Calculated properties

Compound, Space group, Functional, Result
Cs3BS2O, Pm, r²SCAN, density 2.477 g/cm³; mean distance to the nearest neighbour 2.298 Å; lattice constant a 12.38 Å; lattice constant b 4.812 Å; lattice constant c 12.56 Å; β of the conventional cell 118.7 °
PtCu2Sn2, P-6m2, r²SCAN, density 10.15 g/cm³; mean distance to the nearest neighbour 2.561 Å; lattice constant a 4.462 Å; lattice constant c 5.308 Å; mean distance from the Pt site to its 11 nearest neighbours 2.786 Å
Zr4SiC2S, P-6m2, r²SCAN, density 5.866 g/cm³; mean distance to the nearest neighbour 2.430 Å; lattice constant a 3.376 Å; lattice constant c 12.88 Å; mean distance from the Zr site to its 3 nearest neighbours 2.320 Å
CsLiSnBr2Cl4, C2, HSE06, density 2.993 g/cm³; mean distance to the nearest neighbour 2.611 Å; lattice constant a 6.778 Å; lattice constant b 11.60 Å; lattice constant c 7.920 Å; β of the conventional cell 93.28 °
LaAuZn2Sn, Imm2, r²SCAN, density 8.902 g/cm³; mean distance to the nearest neighbour 2.733 Å; lattice constant a 4.470 Å; lattice constant b 4.471 Å; lattice constant c 10.93 Å; mean distance from the Sn site to its 5 nearest neighbours 2.725 Å
Ge2BiGaSe5, Cm, PBEsol, density 5.808 g/cm³; mean distance to the nearest neighbour 2.515 Å; lattice constant a 12.17 Å; lattice constant b 5.659 Å; lattice constant c 9.077 Å; β of the conventional cell 131.5 °
TaWTiC3, R3, r²SCAN, density 11.41 g/cm³; mean distance to the nearest neighbour 2.189 Å; lattice constant a 5.181 Å; lattice constant c 8.424 Å; mean distance from the Ti site to its 6 nearest neighbours 2.239 Å
CdMg2SeTe2, C222, r²SCAN, density 4.849 g/cm³; mean distance to the nearest neighbour 2.748 Å; lattice constant a 4.443 Å; lattice constant b 7.427 Å; lattice constant c 10.28 Å; mean distance from the Se site to its 4 nearest neighbours 2.670 Å
In5AlAs6, R3, r²SCAN, density 5.299 g/cm³; mean distance to the nearest neighbour 2.564 Å; lattice constant a 7.371 Å; lattice constant c 20.99 Å; mean distance from the As site to its first shell of neighbours 2.589 Å
Sc2In2YN5, R-3m, r²SCAN, density 6.348 g/cm³; mean distance to the nearest neighbour 2.303 Å; lattice constant a 3.293 Å; lattice constant c 39.99 Å; mean distance from the Y site to its 6 nearest neighbours 2.387 Å
Sn4SeTe3, R-3m, r²SCAN, density 6.279 g/cm³; mean distance to the nearest neighbour 3.124 Å; lattice constant a 4.445 Å; lattice constant c 43.42 Å; mean distance from the Sn site to its 6 nearest neighbours 3.141 Å
CaPdTe, I41md, r²SCAN, density 6.019 g/cm³; mean distance to the nearest neighbour 2.819 Å; lattice constant a 4.305 Å; lattice constant c 16.32 Å; mean distance from the Ca site to its 12 nearest neighbours 3.380 Å